Calculated properties

At the rev-vdW-DF2 level, an ordered monolayer of the thiol C12H26S (R-SH → RS* + ½ H2, R = dodecyl) on bare TiN(100) (4.48 molecules per nm², 2 per cell) (remark: not checked against measurements) shows a reaction energy per molecule (from the uncoated surface and the gas, negative if favourable) of -2.14 eV, a reaction energy per area (from the uncoated surface and the gas, negative if favourable) of -9.6 eV/nm² and a work function of the uncoated surface of 3.19 eV.
According to optB88-vdW on rev-vdW-DF2 geometries, an ordered monolayer of the sulfonic acid C8H18O3S (R-SO3H → RSO3* + ½ H2, R = octyl) on pristine (110) facet of W (3.54 × 10¹⁴ molecules/cm², 1 per cell) (remark: not checked against measurements) has a reaction energy per molecule (from the uncoated surface and the gas, negative if favourable) of -3.27 eV.
At the r²SCAN+rVV10 on rev-vdW-DF2 geometries level, an ordered monolayer of the alkyne C10H18 (R-C≡CH → RCC* + ½ H2, R = octyl) on pristine (110) facet of Mo (4.09 × 10¹⁴ molecules/cm², 2 per cell) (remark: not checked against measurements) shows a reaction energy per molecule (from the uncoated surface and the gas, negative if favourable) of -4.24 eV and a work function of the uncoated surface of 4.77 eV.
At the optB88-vdW on rev-vdW-DF2 geometries level, an ordered monolayer of the thiol C8H18S (R-SH → RS* + ½ H2, R = octyl) on pristine (100) facet of Cu (4.51 × 10¹⁴ molecules/cm², 2 per cell) (remark: not checked against measurements; without the metal adatoms that real thiolates bind) shows a reaction energy per molecule (from the uncoated surface and the gas, negative if favourable) of -2.22 eV.
At the rev-vdW-DF2 level, an ordered monolayer of the phosphonic acid C11H25O3P (R-PO(OH)2 → RPO3H* + H*, R = undecyl, H* on a surface anion) on clean monoclinic WO3(001) (1.84 × 10¹⁴ molecules/cm², 1 per cell) (remark: not checked against measurements; protons moved, so the layer isn't quite the equation's product) shows a reaction energy per molecule (from the uncoated surface and the gas, negative if favourable) of -2.74 eV and a reaction energy per area (from the uncoated surface and the gas, negative if favourable) of -5.0 eV/nm².
According to rev-vdW-DF2, an ordered monolayer of the amine C6H7N (R-NH2 → RNH2*, R = phenyl) on clean monoclinic HfO2(001) (2.53 × 10¹⁴ molecules/cm², 2 per cell) (remark: not checked against measurements; includes a rearrangement of the surface) has a reaction energy per molecule (from the uncoated surface and the gas, negative if favourable) of -1.81 eV and a reaction energy per area (from the uncoated surface and the gas, negative if favourable) of -4.6 eV/nm².
According to rev-vdW-DF2, an ordered monolayer of the phosphonic acid C10H6F17O3P (R-PO(OH)2 → RPO3* + H2, R = 1H,1H,2H,2H-perfluorodecyl) on pristine (0001) facet of Ru (2.27 × 10¹⁴ molecules/cm², 1 per cell) (remark: not checked against measurements) has a reaction energy per molecule (from the uncoated surface and the gas, negative if favourable) of -2.27 eV, a reaction energy per area (from the uncoated surface and the gas, negative if favourable) of -5.1 eV/nm² and a work function of the uncoated surface of 5.34 eV.
At the rev-vdW-DF2 level, an ordered monolayer of the sulfonic acid C6H6O3S (R-SO3H → RSO3* + H*, R = phenyl, H* on a surface anion) on pristine (101) face of TiO2 in the anatase structure (2.58 × 10¹⁴ molecules/cm², 1 per cell) (remark: not checked against measurements) shows a reaction energy per molecule (from the uncoated surface and the gas, negative if favourable) of -1.97 eV and a reaction energy per area (from the uncoated surface and the gas, negative if favourable) of -5.1 eV/nm².
According to r²SCAN+rVV10 on rev-vdW-DF2 geometries, an ordered monolayer of the phosphonic acid C18H39O3P (R-PO(OH)2 → RPO3H* + ½ H2, R = octadecyl) on bare Ta(110) (4.35 molecules per nm², 1 per cell) (remark: not checked against measurements) has a reaction energy per molecule (from the uncoated surface and the gas, negative if favourable) of -4.68 eV and a work function of the uncoated surface of 5.01 eV.
According to rev-vdW-DF2, an ordered monolayer of the aminosilane C14H16F17NSi (O-H* + R-SiMe2(NMe2) → O-SiMe2R* + HNMe2, R = 1H,1H,2H,2H-perfluorodecyl) on α-Al2O3(0001) (hydroxylated, 15.3 μ-OH/nm²) (3.41 × 10¹⁴ molecules/cm², 2 per cell) (remark: not checked against measurements) has a reaction energy per molecule (from the uncoated surface and the gas, negative if favourable) of 0.86 eV and a reaction energy per area (from the uncoated surface and the gas, negative if favourable) of 2.9 eV/nm².